DFT results

Within r2SCAN+rVV10, the etch step PF3(g) → F (on 1 Ga) + PF2 (on 1 Ga and 1 N) (PF3 breaking its P-F bond) on bare GaN(10-10) slab (computational cell spanning 0.99 nm² in the surface plane) (remark: not checked against measurements; the path starts from an adduct) is found to have a ΔE_ads prior to reaction (< 0 when bound) of -0.79 eV.

Within HSE06-D3(BJ)//r2SCAN+rVV10, the etch step (*Si)(*SiH)2SiH + NH3(g) → (*SiH)2SiH(NH2) + *SiH (NH3 breaking the Si-Si back bond) on Si(110), with one H on each top Si atom (1.25 nm² cell) (remark: not checked against measurements) is found to have a ΔE_ads prior to reaction (< 0 when bound) of -0.14 eV, a reaction energy ΔEr (product relative to isolated reactants) of 0.32 eV and a product energy relative to the separated reactants at the best site found of 0.28 eV.